optB86b-vdW on r2SCAN geometries predicts that iron impurity atoms dissolved in Mo3Si (molybdenum silicide) [#223] (rich limits set by the pure elements or spontaneous vacancies, ignoring other compounds) (remark: not checked against measurements) has an equilibrium activation energy of diffusion as an interstitial, from its most stable site (Mo-rich) of 5.08 eV and an equilibrium activation energy of diffusion as an interstitial, from its most stable site (Si-rich) of 4.93 eV.

r2SCAN with a full core hole predicts that an O atom (neighbours Ga at 1.84 Å (which has 4 O), Ga at 1.84 Å (4 O), In at 2.14 Å (7 O)) in amorphous In-Ga oxide (In:Ga = 1:2) (defect-free, quenched sample 3, 1 eV broadening, energy scale calibrated to ZnO's measured peak) (remark: not checked against measurements; a learned potential made the glass) has a peak cross-section of the O K-edge absorption (1st of 3 peaks) of 1.10 Mb, a peak cross-section of the O K-edge absorption (2nd of 3 peaks) of 1.01 Mb and a peak cross-section of the O K-edge absorption (3rd of 3 peaks) of 0.41 Mb.

LAK on r2SCAN geometries gives an O atom (bonded to 4 In; 3.54 Å from the defect) at an O vacancy (charge +2; the missing O was bonded to 4 In; nearest metals In at 2.4 Å, In at 2.4 Å, In at 2.6 Å, In at 2.7 Å and In at 3.6 Å) in amorphous indium-zinc oxide (5:1 In:Zn) (remark: such values missed their lab check; a learned potential made the glass) a quadrupole coupling C_Q of ¹⁷O of 2.26 MHz.

HSE gives oxygen vacancy in amorphous In–Hf–O (In:Hf = 5:1) (remark: a learned potential made the glass; not checked against measurements; the RPA puts such levels lower in energy; leaves out sites that trap nothing; some of its traps are shallow in r2SCAN, and may ionise in a larger cell) a standard deviation over sites of the transition level (+2/0) of 0.35 eV, a standard deviation over sites of the transition level (+2/0, after any downhill hop at each charge) of 0.33 eV and a standard deviation over sites of the transition level (+2/0, with both charges kept at one site) of 0.39 eV.

transition-state theory with Eckart tunneling on r2SCAN-D4//ωB97X-D3(BJ) predicts that the gas-phase oxidative addition of HI to the rhodium complex Rh(hfac)(CO)2, yielding RhH(hfac)I(CO)2 (hfac: hexafluoroacetylacetonate) (remark: the same calculation in ωB97M-V missed its lab check on rates; may be far slower at low pressure) has a log10 of the rate constant in cm³ molecule⁻¹ s⁻¹ (100 °C, high-pressure limit) of -16.8, a log10 of the rate constant in cm³ molecule⁻¹ s⁻¹ (200 °C, high-pressure limit) of -16.2, a log10 of the rate constant in cm³ molecule⁻¹ s⁻¹ (300 °C, high-pressure limit) of -15.8 and a log10 of the rate constant in cm³ molecule⁻¹ s⁻¹ (400 °C, high-pressure limit) of -15.4.

r2SCAN+rVV10 gives the reaction H2 → H* + H* (dissociative adsorption) on clean Ge(100)-p(2×2) with buckled dimers (1.28 nm² cell) a zero-point correction to the activation barrier (from the adsorbed state) of -0.03 eV, a zero-point correction to the transition-state energy (relative to the separated reactants) of 0.02 eV, a zero-point correction to the adsorption energy before reaction of 0.05 eV and a zero-point correction to the reaction energy (from the separated reactants to the product) of 0.13 eV.

GGA-PBEsol gives the band of the bend of OH bonded to Si (mixed with the Si-O stretch of OH bonded to Si; one mode per cell) at the reacting site after the step O-H* + (O)2Hf(NEtMe)2* → (O)3Hf(NEtMe)* + HNEtMe (earlier: Hf(NEtMe)4 binds at O-H and loses NEtMe as HNEtMe, then the grafted group loses NEtMe as HNEtMe to another O-H) on OH-terminated amorphous SiO2 (4.1 OH nm⁻²) (1.5 nm² cell) (remark: not checked against measurements; one small patch, and a learned potential made the glass; the product may have lower forms; rough, from few k-points) an infrared intensity (per cell, summed over both in-plane directions) of 210 km/mol.

PBEsol on r2SCAN geometries predicts that Pt on Ta's site in amorphous TaB2 (mean over sites) (remark: not checked against measurements; a learned potential made the glass; some hops differ from the host atom's; only 2 sites gave a value; sites were chosen for an easy hop of the host's atom) has a binding energy to a neighbouring Ta vacancy (positive if they attract) of 0.19 eV and an activation energy of the vacancy hop relative to Ta's own (barrier difference less binding) of -1.81 eV.

r²SCAN predicts that a Ga vacancy with added 3 H near the interface of amorphous Al2O3 on β-Ga2O3(-201) (2.3 Å into the β-Ga2O3 from interface 1) (remark: one site in one model; not checked against measurements) has a binding energy (positive if bound) relative to 3 separate atoms of interstitial H 4.3 Å into the β-Ga2O3 (Fermi level at mid-gap of β-Ga2O3) of 5.35 eV and a binding energy (positive if bound) relative to 3 separate atoms of interstitial H 4.3 Å into the β-Ga2O3 (Fermi level at the CBM of β-Ga2O3) of 5.35 eV.

r²SCAN gives an O atom (bonded to 1 Ga and 3 Zn; 2.73 Å from the defect) at an O vacancy holding one H (charge +1; as H on metal; the missing O was bonded to 1 Ga and 2 Zn; nearest metals Zn at 1.8 Å, Ga at 1.8 Å, Ga at 2.8 Å, Zn at 2.9 Å and Zn at 3.4 Å) in amorphous In-Ga-Zn oxide (In:Ga:Zn = 1:3:6) (remark: such values missed their lab check; a learned potential made the glass; the sign means little, as η is near 1) a quadrupole coupling C_Q of ¹⁷O of 2.21 MHz and a field-gradient asymmetry η of 0.90.

PBEsol ΔSCF on r2SCAN+rVV10 geometries gives a surface Rh atom (bonded to 9 Rh, and to C of the adsorbate; 0.1 Å above the adsorbate-free surface's top heavy atom; one of 6 alike) beside the adsorbed product of the step Co(C5H5)(CO)* → Co(C5H5)* + CO* (earlier: CoCp(CO)2 dissociates at its bond to CO) on bare Rh(111) (coverage 1.01 per nm²) (remark: its lab check passed, but had no case like this; may be in another magnetic state; the product may have lower forms) a core-level Rh 3d5/2 binding energy (from the Fermi level, calibrated to one measured line) of 306.89 eV and a core-level Rh 3d5/2 binding-energy shift (relative to the substrate's own line) of -0.32 eV.

r2SCAN+rVV10 on rescaled rev-vdW-DF2 geometries gives substitutional P at the Si site 3.4 Å below the Si/Ti-terminated TiSi(210) surface (axes b < c < a) (remark: the same calculation in rev-vdW-DF2 missed its lab check on pure metals) a substitution energy (P taken from gaseous PH3 minus 3/2 H2, Si returned to solid Si) of -0.77 eV and a segregation energy (from the like site 5.0 Å deep, negative if this site is favored) of -0.07 eV.